a free-standing (001) film of 6 cation layers cut from monoclinic (P21/c) Hf0.5Zr0.5O2, Hf and Zr in alternate planes, 2×1 cell, bare, doped with 1 Be for Hf and 1 O vacancy per 53 Å² cell, dopants in the second cation layer at the face with the lower vacuum level before doping
functional: PBEsol on r²SCAN+rVV10 geometries
remark: the same calculation in r2SCAN+rVV10 missed its lab check
segregation energy from the film's middle (negative if favorable): -0.824 eV per Be